GFN1-xTB (tight binding) run on InGaP2 (space group P3m1), under biaxial strain of +0.75% in the (0001) plane finished: strain energy = 1.146 meV per atom, average of the two in-plane principal stresses (tension taken as positive) = 1.039 GPa
r2SCAN run on Rb2K2AuBr2Cl (space group P2/m), under biaxial strain of +1.2% in the (001) plane finished: strain energy = 0.544 meV per atom, average of the two in-plane principal stresses (tension taken as positive) = 0.215 GPa
PET-MAD-S 1.6 (machine-learned potential) run on Y4CoNi3Sn2 (space group Cm), under biaxial strain of -0.5% in the (010) plane finished: strain energy = 0.367 meV per atom, average of the two in-plane principal stresses (tension taken as positive) = -0.558 GPa
r2SCAN run on BaNiO3 (space group P6_3mc), under biaxial strain of +2% in the (10-10) plane (remark: doubtful) finished: strain energy = 6.301 meV per atom, average of the two in-plane principal stresses (tension taken as positive) = 3.785 GPa
EAM (force field) run on Co4FePtNi12 (space group P-1), uniaxial [100] strain of +1% finished: strain energy = 0.696 meV per atom, σ_uniaxial (tensile > 0) = 2.020 GPa
PBEsol run on Sn7Ge7Si2 (space group P3m1), -2% biaxial strain in the (10-10) plane finished: strain energy = 8.725 meV per atom, average of the two in-plane principal stresses (tension taken as positive) = -2.449 GPa
PET-MAD-S 1.6+D3(BJ) (machine-learned potential) run on Cs2AgCuBr6 (space group I4/mmm), +1% biaxial strain in the (001) plane finished: strain energy = 1.150 meV per atom, average of the two in-plane principal stresses (tension taken as positive) = 0.577 GPa
r²SCAN+rVV10 run on CdTeMoO6 (space group P-42_1m), uniaxial [110] strain of +3% finished: strain energy = 4.462 meV per atom, σ_uniaxial (tensile > 0) = 3.397 GPa
r2SCAN run on Si5Ge6C (space group P3m1), -1.5% uniaxial strain along [0001] finished: strain energy = 2.792 meV per atom, σ_uniaxial (tensile > 0) = -2.941 GPa
PET-MAD-S 1.6+D3(BJ) (machine-learned potential) run on M'-LuTaO4 (space group P2/c), -1.5% biaxial strain in the (010) plane finished: strain energy = 6.153 meV per atom, average of the two in-plane principal stresses (tension taken as positive) = -5.747 GPa
rVV10 run on 1T-PtS2 (space group P-3m1), +1.12% shear strain between [1-100] and [0001] finished: strain energy = 0.202 meV per atom, shear stress = 0.300 GPa
SevenNet-l3i5 (machine-learned potential) run on Mg3Au2Zn (space group Cmmm), uniaxial [010] strain of -2% finished: strain energy = 0.808 meV per atom, σ_uniaxial (tensile > 0) = -0.739 GPa
PBEsol run on Cd5ZnS2Te4 (space group Cm), +3% (001) biaxial strain, out-of-plane dimension fixed (remark: doubtful: two programs disagree under PBEsol) finished: strain energy = 15.89 meV per atom
GFN1-xTB (tight binding) run on CoNi3Si8 (space group Cmmm), +2.25% biaxial strain in the (010) plane, other dimensions held finished: strain energy = 10.13 meV per atom, average of the two in-plane principal stresses (tension taken as positive) = 4.397 GPa
SevenNet-l3i5 (machine-learned potential) run on Sc4P2SbAsO16 (space group Immm), +2.4% uniaxial strain along [010], other dimensions held finished: strain energy = 5.987 meV per atom, σ_uniaxial (tensile > 0) = 7.112 GPa
PET-OMat-S (machine-learned potential) run on Ag9InSn2 (space group P-6m2), under biaxial strain of +3% in the (0001) plane finished: strain energy = 8.257 meV per atom, average of the two in-plane principal stresses (tension taken as positive) = 1.699 GPa